Simulation summary

ErIr₃B (111) in Pm3̄m, no. 221 by RPBE → N adsorption energy (RPBE) -0.81 eV
Sc₆Ge₂CSe₃ in C2/m, no. 12 by RPBE → N adsorption energy (RPBE) -1.05 eV
TiAl12 in R-3, (4-3-11) surface by RPBE → N adsorption energy (RPBE) -1.17 eV
Mg₂Os₃Si (0001) in P6₃/mmc, no. 194, slab: large by RPBE → N adsorption energy (RPBE) -0.21 eV, O adsorption energy (RPBE) -0.83 eV, nitrogen adsorption energy minus oxygen adsorption energy calculated with the RPBE functional 0.62 eV
Co₃Si (110) in Fm3̄m, no. 225, slab: large by RPBE → N adsorption energy (RPBE) -0.37 eV, O adsorption energy (RPBE) 0.06 eV, nitrogen adsorption energy minus oxygen adsorption energy calculated with the RPBE functional -0.43 eV
Y₄RhSe₃ (100) in I4/mmm, no. 139 by RPBE → N adsorption energy (RPBE) -0.65 eV
La₄SnSb₂ (100) in I4̄2d, no. 122 by RPBE → N adsorption energy (RPBE) -2.13 eV
VAs (vanadium arsenide) in P6₃/mmc, no. 194, (010) surface plane by RPBE → N adsorption energy (RPBE) -0.10 eV